DFT results

According to r²SCAN+rVV10, Na2AgVSe4 in I-42m (no spin) has a D_calc of 4.76 g/cc and a cohesion energy of 3.47 eV per atom.
According to r2SCAN, NaCl-type tin arsenide has a D_calc of 6.77 g/cc, a decomposition energy ΔEd (compound minus competing phases) of 29 meV per atom, a cohesion energy of 3.11 eV per atom and a density of states at the Fermi energy of 0.31 per eV per atom.